- C6H5NH2 adsorbed on bare Al(111), not dissociated, surface concentration 0.91E14 cm-2: rev-vdW-DF2 (remark: the same calculation in r2SCAN+rVV10 missed its lab check) adsorption energy (negative if bound) -0.89 eV
- GaCl3 adsorbed on fluorinated α-Al2O3(0001), with 15.3 bridging F per nm², coverage 0.73 per nm², intact: RPBE-D3//r2SCAN+rVV10 (remark: not checked against measurements; counts from the monomer, though the vapour can be largely dimers) adsorption energy (negative if bound) -0.37 eV
- SiMe3(OEt) adsorbed on diamond(100)-(2×1), with one H on each dimer atom, not dissociated, surface concentration 0.99E14 cm-2: HSE06-D3//r2SCAN+rVV10 (remark: not checked against measurements) adsorption energy (negative if bound) -0.52 eV
- MgCp2 adsorbed on Si(111), with one CH3 on each top Si atom, not dissociated, surface concentration 0.87E14 cm-2: RPBE-D3//r2SCAN+rVV10 (remark: not checked against measurements) adsorption energy (negative if bound) -0.36 eV
- Hf(NMe2)4 adsorbed on bare NiSi(010), in the setting Pnma, whose b is the shortest axis, coverage 0.44 per nm², intact: rev-vdW-DF2 (remark: not checked against measurements; partly dissociated, with a bond stretched by over 18%; the thin slab distorts; the surface is metastable, as it has a lower form) adsorption energy (negative if bound) -3.18 eV
- N2H4 adsorbed on α-cristobalite SiO2(101) with 4.9 Si-CH3 per nm², coverage 0.61 per nm², intact: rev-vdW-DF2//r2SCAN+rVV10 (remark: not checked against measurements) adsorption energy (negative if bound) -0.33 eV
- F2 adsorbed on fluorinated monoclinic HfO2(-111), with 18.3 F per nm², coverage 0.76 per nm², intact: r2SCAN+rVV10 in VASP (remark: not checked against measurements; the surface is metastable, as it has a lower form; at best metastable, as a reacted form is lower in r2SCAN+rVV10) adsorption energy (negative if bound) -0.23 eV
- MoCp(CO)2(NO) adsorbed on Mo(321): r2SCAN+rVV10//rev-vdW-DF2 (remark: the same calculation in rev-vdW-DF2 missed its lab check) adsorption energy (negative if bound) -7.08 eV, formation energy (against Mo(s), CH4(g), H2O(g), NH3(g) and H2(g)) 6.36 eV
- RhH(PF3)4 adsorbed on Si-terminated MnP-type RhSi(011) (axes b < a < c) precovered with 5.1 I per nm², in-plane cell area 1.58 nm²: optB88-vdW//rev-vdW-DF2 (remark: the same calculation in rev-vdW-DF2 missed its lab check on clean surfaces; the search may have missed a lower arrangement of the layer) adsorption energy (negative if bound) -0.64 eV, change in adsorption energy from the clean surface (positive if weaker) 0.23 eV
- AlMe3 adsorbed on β-Si3N4(0001) with 6.0 F and 6.0 NH per nm², not dissociated, surface concentration 0.67E14 cm-2: HSE06-D3//r2SCAN+rVV10 (remark: not checked against measurements; counts from the monomer, though the vapour can be largely dimers; at best metastable, as a reacted form is lower in r2SCAN+rVV10) adsorption energy (negative if bound) -0.76 eV
- atomic F on N-precovered Ru(0001) (5.9 N/nm²), in-plane cell area 1.02 nm²: r2SCAN+rVV10//rev-vdW-DF2 (remark: the same calculation in rev-vdW-DF2 missed its lab check on clean surfaces) adsorption energy (negative if bound) -3.90 eV, change in adsorption energy from the clean surface (positive if weaker) 0.32 eV
- iPrOH adsorbed on Si0.5Ge0.5(100)-(2×1), with one H on each dimer atom, coverage 0.82 per nm², intact: ωB97M-V//r2SCAN+rVV10 (remark: not checked against measurements; one random arrangement of the alloy) adsorption energy (negative if bound) -0.44 eV
- SiH(NMe2)3 adsorbed on bare CoSi2(111), ending in a Si-Co-Si trilayer, not dissociated, surface concentration 0.91E14 cm-2: vdW-DF2 (remark: not checked against measurements; at best metastable, as a reacted form is lower in r2SCAN+rVV10) adsorption energy (negative if bound) -0.54 eV
- W(110) with adsorbed CO₂: optB88-vdW//rev-vdW-DF2 (remark: the same calculation in rev-vdW-DF2 missed its lab check) adsorption energy (negative if bound) -1.58 eV, formation energy (against H2O(g), CH4(g) and H2(g)) 0.29 eV
- cyclo[C(CHCH3)CHCHCHCH] adsorbed on Ir(211): RPBE//rev-vdW-DF2 (remark: the same calculation in rev-vdW-DF2 missed its lab check) adsorption energy (negative if bound) -2.12 eV, formation energy (against CH4(g) and H2(g)) 6.91 eV
- GaMe3 adsorbed on amorphous InGaZnO4 with 6.9 OH per nm², not dissociated, surface concentration 0.86E14 cm-2: ωB97M-V//r2SCAN+rVV10 (remark: not checked against measurements; one small patch, and a learned potential made the glass; the surface is metastable, as it has a lower form; at best metastable, as a reacted form is lower in r2SCAN+rVV10) adsorption energy (negative if bound) -1.25 eV